First-principles data

Q: What does HSE06 give for a Hg$_\text{Si}$ center in 4H-SiC (P6$_3$mc) (most stable configuration of each charge state) (remark: not checked against measurements)?
A: The variation in defect formation energy with Fermi level at the top of the valence band, charge state -1, isotropic volume change of -1.5% is 250 meV, the variation in defect formation energy with Fermi level at the top of the valence band, charge state -1, isotropic volume change of +1.5% is -245 meV, the change in defect formation energy at -2% biaxial strain in the (001) plane for charge state -1, with the Fermi level at the VBM is 437 meV, the change in defect formation energy at +2% biaxial strain in the (001) plane for charge state -1, with the Fermi level at the VBM is -630 meV, the change in defect formation energy at -1% strain under uniaxial stress along [100] for charge state -1, most favorable orientation, Fermi level at the VBM is 2 meV and the change in defect formation energy at +1% strain under uniaxial stress along [100] for charge state -1, most favorable orientation, Fermi level at the VBM is -183 meV.

Task: estimate the rev-vdW-DF2 result for atomic Si adsorbed on Co/Si-terminated CoSi(100) precovered with 16.2 Si per nm² (1.17 nm² of surface per periodic cell) (remark: this method missed its lab check on clean surfaces; the surface itself rearranges; the layer rearranges into a lower form than its reference; the layer is metastable).
Answer: energy of formation from SiH$_4$(g) and H$_2$(g) -0.51 eV and adsorption energy relative to that on the clean surface (positive = destabilized) -0.20 eV

Task: estimate the transition-state theory on HSE06-D3(BJ)//r2SCAN+rVV10 result for ZrCl4 adsorbed on a full inhibitor layer of (dimethylamino)trimethylsilane (bound by SiMe3(NMe2) + H* → SiC3H9* + C2H7N; 2.8 per nm²) on a-SiO$_2$ slab with 4.1 surface OH per nm² (cell footprint 1.45 nm²) (remark: not checked against measurements; one patch of a glass that a learned potential made; the slab has a lower form; with estimated vibrations).
Answer: Arrhenius E$_{des}$ for intact molecular desorption at 250 °C 0.59 eV, log10 k$_{des}$ (k$_{des}$ in s⁻¹) for desorption of the intact molecule at 150 °C 9.3, log10 k$_{des}$ (k$_{des}$ in s⁻¹) for desorption of the intact molecule at 250 °C 10.7 and log10 k$_{des}$ (k$_{des}$ in s⁻¹) for desorption of the intact molecule at 350 °C 11.6

Q: What does DD-RSH-CAM give for a Zr$_\text{Mg}$ center in ordered Mg$_{0.125}$Zn$_{0.875}$Se (F$\bar{4}$3m) (ordered alloy) (remark: a further charge may be stable)?
A: The maximum stable charge state, q$_{max}$ is 2 e and the lowest stable charge state is 0.00 e.

Q: What does HSE06 give for Ge$_\text{Si}$–V$_\text{Si}$ in diamond cubic Si (charge -1, spin 3/2, about C3v symmetry, nucleus: Si with 4 Si at 2.36 to 2.37 Å, 3.94 Å from the atom with the most spin, mean of 6 alike) (remark: the ground state is unsure; the isotropic part lacks core polarization)?
A: The ²⁹Si principal hyperfine coupling constant (smallest in magnitude) is -7.11 MHz, the intermediate-magnitude principal value of the ²⁹Si hyperfine tensor is -7.31 MHz and the ²⁹Si HF tensor principal value A$_{ii}$ (largest in magnitude) is -11.4 MHz.

Task: estimate the r²SCAN result for an O atom (neighbours Ga at 1.83 Å (which has 4 O), Zn at 2.05 Å (4 O), In at 2.10 Å (6 O), Ga at 2.25 Å (5 O)) in amorphous InGaZnO_x (In/Ga/Zn molar ratio 2/1/1) (no defects, quench #6) (remark: not checked against measurements; a learned potential made the glass).
Answer: O 1s BE shift (initial state only) vs. mean O BE of the defect-free film -0.13 eV

Task: estimate the ωB97X-D3(BJ) result for gaseous RhMeCl2 (name: dichloro(methyl)rhodium) (remark: a ground state's spin is unsure).
Answer: R_Rh–C 2.007 angstrom, distance from the rhodium centre to a ligand chlorine atom 2.209 angstrom, smallest angle subtended at rhodium by its carbon and chlorine neighbours 95 degrees, ∠(C–Rh–Cl)_max 98 degrees and Cl-Rh-Cl bond angle 167 degrees

Task: estimate the transition-state theory on PBEsol result for a lone Ru adatom at a B step of Ru(0001) whose edge carries Sn in every third site, the step having a triangular microfacet (remark: the same calculation in r2SCAN+rVV10 missed its lab check on barriers; functionals disagree on its spin; the added element's arrangement is assumed).
Answer: hopping rate per path for step descent at 25 °C 0.0046 s⁻¹, hopping rate per path for step descent at 100 °C 4.3 s⁻¹, hopping rate per path for step descent at 250 °C 10000 s⁻¹ and hopping rate per path for step descent at 400 °C 790000 s⁻¹

Q: What does r2SCAN+rVV10 give for titanium-doped Hf$_{0.5}$Zr$_{0.5}$O$_2$ in the polar Pca2_1 phase, Ti on 6.25% of cation sites (film constrained in plane to the (001) net of the polar phase, biaxially strained by +3%, own lowest-energy orientation, alloy modeled by one Hf$_{15}$Zr$_{15}$Ti$_2$O$_{64}$ SQS)?
A: The mean Bader charge on Ti atoms is 2.36 e, the mean Bader charge on Hf atoms is 2.73 e, the mean Bader charge on Zr atoms is 2.69 e and the mean Bader charge on O atoms is -1.35 e.

Q: What does r2SCAN-D4//ωB97X-D3(BJ) give for the gas-phase dissociative electron attachment e⁻ + SnH(vinyl) → SnH⁻ + C2H3 (remark: not checked against measurements)?
A: The thermochemical threshold at 0 K is 1.21 eV.

Q: What does ωB97M-V/SMD//B3LYP-D4 give for the aqueous cleavage of the Si-N bond of Si(NH2)2-NH in the ring Si(NH2)2NH(SiH2NH)2 (a cluster model of silicon nitride) by water (microsolvated by 3 additional waters, in pure water, associative channel) (remark: this method missed its lab check; ωB97M-V's Si-N barriers are far below those from measured etch rates)?
A: The ΔG‡ at 25 °C (maximum rise in G from the reactants or any prior minimum) is 78.9 kJ/mol and the lg(k/s⁻¹) per bond from Eyring theory in pure H2O at 25 °C is -1.0.

Task: estimate the RPBE ΔSCF on r2SCAN+rVV10 geometries result for a Si atom (bonded to 2 H and 2 N, and to Co of the surface) of intact adsorbed SiH2(NMe2)2 on bare CoSi2(111), ending in a Si-Co-Si trilayer (coverage 0.91 per nm²) (remark: its lab check passed, but had no case like this; partly dissociated, with a bond stretched by over 18%).
Answer: silicon 2p3/2 electron binding energy below the Fermi level after calibration against a single experimental peak 99.96 eV and ΔBE(Si 2p3/2) vs. the substrate peak 0.46 eV

Q: What does PBEsol on r2SCAN+rVV10 geometries give for a free-standing ZrO$_2$ slab (parent phase: tetragonal P42/nmc, orientation: (001), cation layers: 6) (indices for (a, b, c) = (3.6, 3.6, 5.2) Å, 2 H$_2$O(ads) per 26 Å² on each side) (remark: not checked against measurements; the film left that phase as it relaxed, and what it became depends on the search; sensitive to the arrangement of H)?
A: The magnitude of the vacuum-level offset between the two faces is 0.00 eV.

Task: estimate the r2SCAN+rVV10 result for P on S's site in free-standing monolayer MoSSe (Janus 2H) (remark: not checked against measurements).
Answer: formation energy when neutral (from black P and α-S) 1.93 eV

Q: What does r²SCAN give for a Ga atom (bonded to 6 O; to 5 O without the defect; 2.60 Å from the defect) at interstitial H (charge -1; as a hydroxyl; nearest metals Zn at 2.2 Å, Ga at 2.2 Å, Ga at 2.6 Å, Zn at 2.8 Å and In at 3.1 Å) in InGaZnO$_4$ in the amorphous phase (remark: not checked against measurements; a learned potential made the glass; metals trap two of the electrons, and in HSE06 such forms are almost never as stable as charge +1; includes a lasting rearrangement of the glass; without the cell's charged background, about 0.2 eV higher per unit of positive charge; with the core hole its sign may differ)?
A: The Ga 1s BE shift (initial state only) vs. mean Ga BE of the defect-free film is -0.05 eV and the Ga 1s binding energy shift in the initial-state approximation, relative to the same atom without the defect is -0.53 eV.

Q: What does B2GP-PLYP-D3(BJ)//ωB97X-D3(BJ) give for the gas-phase dissociative ionization e⁻ + BMe2(NMe3) → BMe(NMe3) + CH3⁺ + 2 e⁻ (remark: not checked against measurements)?
A: The thermochemical threshold at 0 K is 13.46 eV.

Task: estimate the HSE06-D3//r2SCAN+rVV10 result for H$_2$O/a-Si$_2$N$_2$O (surface groups per nm²: 1.7 NH$_2$, 3.4 OH, 3.4 NH) (associative (non-dissociative) adsorption at 0.85 nm⁻²) (remark: not checked against measurements; one small patch, and a learned potential made the glass; the surface is metastable, as it has a lower form).
Answer: binding energy to the surface (negative if bound) -0.86 eV

Task: estimate the r²SCAN result for F$_\text{O}$–H$_\text{i}$ in bixbyite Y$_2$O$_3$ (q = 0).
Answer: average net Bader charge of 2 oxygen atoms at a distance of 5.6 Å from the defect centre -1.46 e and QTAIM charge of a single O atom 6.0 Å away from the defect centre -1.46 e

Task: estimate the PBEsol with a finer k-mesh on r2SCAN+rVV10 geometries result for (001)-oriented polar orthorhombic Hf$_{0.5}$Zr$_{0.5}$O$_2$ (space group Pca2_1) between short-circuited (110)-oriented tungsten electrodes (monodomain layer 8 cation planes thick, ordered cation sublattice, abrupt junctions, bcc W strained to be commensurate with the layer, P measured from cubic fluorite, F-rich upper interface (1/2 extra per outermost cation), polarized away from it) (remark: not checked against measurements; includes any change in the interface's reconstruction).
Answer: energy change from the stoichiometric interface (relative to F2 at 0 K, uncorrected) -3.62 eV per F added

Q: What does HSE06 (relaxed in HSE06) + transition-state theory with r2SCAN prefactors give for V_O in a-In-Ga-Zn-O (In:Ga:Zn = 5:1:6) (sample #2, 162 atoms) (remark: a learned potential made the glass; not checked against measurements; corrected for the glass's own relaxation)?
A: The log10 defect diffusivity (cm²/s), 300 °C, E$_F$ at conduction band minimum, trapping at q = 0 is -13.5 and the log10 defect diffusivity (cm²/s), 400 °C, E$_F$ at conduction band minimum, trapping at q = 0 is -11.5.

Task: estimate the ωB97M-V/SMD//B3LYP-D4 result for the aqueous cleavage of the Al-O bond of Al(OH)2(H2O)-OAl(OH)2(H2O) (a cluster model of Al2O3) by H3PO4 (3 further explicit waters, etchant at 1 mol/L, an alternative to the lowest path found, a path on which the metal first binds the new group) (remark: this method missed its lab check; the metal has fewer neighbors than in many solids, so may react far more easily than its film; the metal may hold too few waters; ωB97M-V's barriers on metals are below measured ones; forms with a further bridge, which can be much lower, were left out).
Answer: ΔG‡ at 25 °C (maximum rise in G from the reactants or any prior minimum) 51.7 kJ/mol

Task: estimate the rev-vdW-DF2 result for CH$_3$CH(ads) → CH$_2$CH(ads) + H(ads) on tetragonal MoSi$_2$(110) (Mo/Si termination) (remark: this method missed its lab check).
Answer: activation energy from the adsorbed reactant 0.56 eV

Q: What does LDA give for tetragonal (P42/nmc) HfO$_2$ with uncompensated O vacancies on 3.12% of the O sites (epitaxially matched to polar-phase (111) at +2% in-plane biaxial strain, oriented to minimize its own energy, Hf$_{32}$O$_{62}$ cell) (remark: the same calculation in r2SCAN+rVV10 missed its lab check; the tetragonal cell is distorted, and is tetragonal only on average)?
A: The ⟨ε^S⟩, static relative permittivity is 32.9, the static κ normal to the film at fixed strain, fourfold axis about 55° off the film normal is 28.8, the smallest principal component of the clamped static dielectric tensor is 19.9, the intermediate principal static dielectric constant at constant strain is 36.7 and the largest principal low-frequency dielectric constant, clamped (fixed strain) is 42.2.

Q: What does RPBE on r2SCAN geometries give for slip by 1/2[1-11] on (110) in CuZn (Pm-3m) (remark: not checked against measurements)?
A: The unstable stacking fault energy γ$_{usf}$ with relaxation only normal to the slip plane is 343 mJ/m² and the generalized stacking fault energy (GSFE) at the end of the slip path, relaxed only normal to the fault plane is 83.9 mJ/m².